Y4Al4O11 (P1) was studied in r2SCAN shifted to the HSE06 gap, where its refractive index at 589 nm (at 27° from c) equals 2.13, its refractive index at 589 nm (at 36° from b) equals 2.20 and its refractive index at 589 nm (at 45° from a) equals 2.31.
Sr3Mn4O12 (P-3m1) was studied in r2SCAN+U, where its volume equals 12.3 Å³ per atom.
Tl3La2CeS6 (C2/m) was studied in HSE06 hybrid DFT, where its calculated band gap equals 2.57 eV.
C5H5AgO4 (P21) was studied in r2SCAN+rVV10, where its calculated band gap equals 3.51 eV.
Within r2SCAN meta-GGA, NbRhGe (Pnma) is found to have a field gradient Vzz (Nb) of -4.50 ×10²¹ V/m², a field gradient's asymmetry (Nb) of 0.54, a quadrupole coupling size (Nb) of 34.8 MHz, a highest NQR line (Nb) of 5.67 MHz, a field gradient Vzz (Rh) of 1.24 ×10²¹ V/m² and a field gradient's asymmetry (Rh) of 0.12.
La3Ru2Zn4 (C2/m) was studied in r2SCAN meta-GGA, where its volume equals 22.1 Å³ per atom.
Ba3Np2PuO9 (C2/m) was studied in HSE06 hybrid DFT, where its calculated band gap equals 2.80 eV.
Within HSE06 hybrid DFT, perovskite EuMnO3 is found to have a calculated gap of one spin of 5.19 eV.